DFT results

[r2SCAN] Ho5In3 [I4/m] (remark: 4f moments left out; the magnetic order is undecided): magnetic moment per atom = 0.15 μB/atom
[r2SCAN] NbCsTeO6 [No. 46]: density ρ = 5.39 g/cm^3, cohesive energy E_c = 5.02 eV atom⁻¹